{"compound": "CuF6Sc", "space_group": "R-3m", "method": "HSE", "calculated band gap [eV]": 2.78}
{"compound": "CoIr2PtSi5", "space_group": "P3m1", "method": "GGA-PBEsol", "calculated band gap [eV]": 0.00}
{"compound": "BaCaNH", "space_group": "P63mc", "system": "+1.2% uniaxial strain along [0001]", "method": "HSE", "calculated band gap [eV]": 2.69}
{"compound": "Ti2Br3ClI2", "space_group": "Pm", "system": "+3% shear strain between [001] and [010]", "method": "rev-vdW-DF2", "calculated band gap [eV]": 0.00}
{"compound": "Ga2Si2P3Br3", "system": "sheet", "method": "GGA-PBEsol", "calculated band gap [eV]": 2.01}
{"compound": "Ru7Al", "space_group": "Fm-3m", "system": "on the lattice of Co7Al", "method": "v2-sregTM", "calculated band gap [eV]": 0.00}
{"compound": "MgPbSSe", "space_group": "R3m", "system": "under 4 GPa", "method": "HSE", "calculated band gap [eV]": 0.32}
{"compound": "As3Ca3Mg6NSb2", "space_group": "P31m", "method": "sX-LDA", "calculated band gap [eV]": 1.60}
{"compound": "Hg2Pb2SeTe3", "space_group": "Cm", "method": "GGA-PBEsol", "remark": "doubtful: it relaxed to a cell whose proportions differ from the given one's by over 8%", "calculated band gap [eV]": 0.00}
{"compound": "Ba3Ge3Pb2SbSr3", "space_group": "C2", "system": "+2% (010) biaxial strain, out-of-plane dimension fixed", "method": "HSE", "calculated band gap [eV]": 0.00}
{"compound": "Hg2S4TeZn3", "space_group": "R3m", "method": "M08-SO", "calculated band gap [eV]": 1.41}
{"compound": "V5Se2", "space_group": "I4/mmm", "method": "HSE06+D3(BJ)", "calculated band gap [eV]": 0.00}
{"compound": "O6Pb2SnZr", "space_group": "Pm", "method": "HSE06@PBE", "calculated band gap [eV]": 3.66}
{"compound": "ordered SnS0.75Te0.25", "space_group": "Amm2", "system": "at the lattice parameters of Pb4S3Te", "method": "MVS", "calculated band gap [eV]": 0.00}
{"compound": "PtNi3Si2", "space_group": "P-6m2", "system": "at 1.5 GPa", "method": "SCAN", "calculated band gap [eV]": 0.00}
{"compound": "Ca3O6Sc2", "space_group": "I4/mmm", "method": "r²SCAN", "calculated band gap [eV]": 3.40}
{"compound": "AuBi2CuO2Se2", "space_group": "P-4m2", "method": "AM05", "remark": "doubtful: the gap is so narrow that the bands may be crossed or inverted", "calculated band gap [eV]": 0.03}
{"compound": "MoNbNiPt", "space_group": "Pmmm", "method": "PBEsol+DMFT", "calculated band gap [eV]": 0.00}
{"compound": "HgMg3S6Zn2", "space_group": "P1", "system": "Cm configuration, 40% heteroatomic pairs", "method": "WC", "calculated band gap [eV]": 1.95}
{"compound": "Ba3As2S8", "space_group": "P-3m1", "system": "+0.75% biaxial strain in the (0001) plane", "method": "HSE", "calculated band gap [eV]": 2.35}
{"compound": "InN3Ti4", "space_group": "P6_3/mmc", "method": "GGA-PBEsol", "calculated band gap [eV]": 0.00}
{"compound": "Ir2PdPt", "space_group": "P4/mmm", "system": "at the lattice parameters of Ir2PtNi", "method": "r2SCAN+rVV10", "calculated band gap [eV]": 0.00}
{"compound": "Bi3S3Sb", "space_group": "P2_1/m", "system": "(100)-plane biaxial strain: +2%", "method": "revM06", "calculated band gap [eV]": 2.23}
{"compound": "PdCoNiSi6", "space_group": "Imm2", "method": "DFT-LDA", "calculated band gap [eV]": 0.00}
{"compound": "Hf2TiSe3Te3", "space_group": "P3m1", "method": "r2SCAN+rVV10", "calculated band gap [eV]": 0.00}
{"compound": "LiAlSiGeO6", "space_group": "P2", "system": "-0.5% biaxial strain in the (010) plane", "method": "evGW0@r2SCAN", "calculated band gap [eV]": 7.94}
{"compound": "chalcopyrite cadmium silicon arsenide", "system": "(100)-plane biaxial strain: -0.75%", "method": "revM06", "calculated band gap [eV]": 2.84, "measured": "unstrained CdSiAs2 (chalcopyrite, I-42d): band gap 1.55 eV"}
{"compound": "kotulskite (palladium monotelluride)", "space_group": "P6_3/mmc", "system": "[1-100]–[0001] shear strain: +2.25%", "method": "HSE", "calculated band gap [eV]": 0.00, "measured": "unstrained PdTe (NiAs type, P63/mmc): band gap 0 eV (a metal, no gap)"}
{"compound": "CuO2F", "space_group": "C2221", "method": "rev-vdW-DF2", "calculated band gap [eV]": 0.00}
{"compound": "germanium disulfide-II", "method": "SOGGA", "calculated band gap [eV]": 2.37, "measured": "GeS2 (phase not stated): band gap 3.4 eV"}
{"compound": "Al2O5Pb2", "space_group": "Immm", "method": "r2SCAN+rVV10", "calculated band gap [eV]": 2.28}
{"compound": "TlSe-type In0.5Ga0.5Se", "system": "(001)-plane biaxial strain: +1.2%", "method": "HSE", "calculated band gap [eV]": 0.30}